Calculated properties

Calculations on conduction electrons in SbSeI (Pnma) with r²SCAN+SOC yield a thermoelectric power (TEP) at 600 K with doping of 1e+18 per cubic centimetre of -589 μV K⁻¹, a thermoelectric power (TEP) at 600 K with doping of 1e+19 per cubic centimetre of -392 μV K⁻¹, a thermoelectric power (TEP) at 600 K with doping of 1e+20 per cubic centimetre of -200 μV K⁻¹ and a thermoelectric power (TEP) at 600 K with doping of 1e+21 per cubic centimetre of -46 μV K⁻¹.

With r²SCAN+SOC, we obtain for free holes in rhombohedral LaOF (R-3m) a thermoelectric power (TEP) at 600 K with doping of 1e+18 per cubic centimetre of 760 μV K⁻¹, a thermoelectric power (TEP) at 600 K with doping of 1e+19 per cubic centimetre of 562 μV K⁻¹, a thermoelectric power (TEP) at 600 K with doping of 1e+20 per cubic centimetre of 364 μV K⁻¹ and a thermoelectric power (TEP) at 600 K with doping of 1e+21 per cubic centimetre of 166 μV K⁻¹.

Calculations on electrons in Sc2TeSe2 (Immm) with r²SCAN+SOC (remark: The undoped crystal's own electrons and holes change the coefficient by 10 μV/K or more up to 10¹⁹ per cm³ at 900 K, and the second set's often at heavier doping and lower temperature too. Those values hang on the gap, and on giving electrons and holes the same relaxation time. r2SCAN usually makes a gap too narrow. HSE06 gives these bands a gap of 1.16 eV) yield a thermoelectric power (TEP) at 600 K with doping of 1e+18 per cubic centimetre of -641 μV K⁻¹, a thermoelectric power (TEP) at 600 K with doping of 1e+19 per cubic centimetre of -446 μV K⁻¹, a thermoelectric power (TEP) at 600 K with doping of 1e+20 per cubic centimetre of -256 μV K⁻¹ and a thermoelectric power (TEP) at 600 K with doping of 1e+21 per cubic centimetre of -97 μV K⁻¹.

With HSE06+SOC, we obtain for conduction electrons in BaCuP (P63/mmc) a thermoelectric power (TEP) at 600 K with doping of 1e+18 per cubic centimetre of 11 μV K⁻¹, a thermoelectric power (TEP) at 600 K with doping of 1e+19 per cubic centimetre of -12 μV K⁻¹, a thermoelectric power (TEP) at 600 K with doping of 1e+20 per cubic centimetre of -121 μV K⁻¹ and a thermoelectric power (TEP) at 600 K with doping of 1e+21 per cubic centimetre of -56 μV K⁻¹.